{"compound": "GaGe3Y5", "space_group": "Cm", "method": "optB88-vdW", "remark": "doubtful: it includes the strain energy of another functional's geometry", "formation energy [eV per atom]": -0.80}
{"compound": "IrAl2", "space_group": "P-62m", "method": "r2SCAN+SOC", "remark": "doubtful: it includes the strain energy of another functional's geometry", "formation energy [eV per atom]": -0.82}
{"compound": "B3Hf6N2", "space_group": "C2/m", "method": "revTPSS", "remark": "doubtful: it includes the strain energy of another functional's geometry", "formation energy [eV per atom]": -1.04}
{"compound": "Au2BaMg5", "space_group": "Immm", "method": "DFT (r2SCAN)", "formation energy [eV per atom]": -0.47}
{"compound": "Al5InSSe5", "space_group": "Cm", "method": "r2SCAN+D3(BJ)", "formation energy [eV per atom]": -0.82}
{"compound": "Al4AsCdP3S", "space_group": "Pm", "method": "DFT (r2SCAN)", "formation energy [eV per atom]": -0.73}
{"compound": "CoCu4Ni3", "space_group": "R3m", "method": "DFT (PBEsol)", "formation energy [eV per atom]": 0.05}
{"compound": "Cs3O4Re", "space_group": "Imm2", "method": "DFT (PBEsol)", "formation energy [eV per atom]": -1.67}
{"compound": "Al6Sc2Zr", "space_group": "P6/mmm", "method": "DFT (r2SCAN)", "formation energy [eV per atom]": -0.52}
{"compound": "InMgZr2", "space_group": "I4/mmm", "method": "r2SCAN+SOC", "remark": "doubtful: it includes the strain energy of another functional's geometry", "formation energy [eV per atom]": -0.24}
{"compound": "gamma-Ag2O4W", "method": "hybrid DFT (HSE06)", "formation energy [eV per atom]": -1.27, "experiment": "Ag2O4W (phase not stated): formation enthalpy = -221.2 kcal/mol (298 K)"}
{"compound": "AsBa2GaSn", "space_group": "P2_1/m", "method": "r2SCAN+SOC", "remark": "doubtful: it includes the strain energy of another functional's geometry", "formation energy [eV per atom]": -0.93}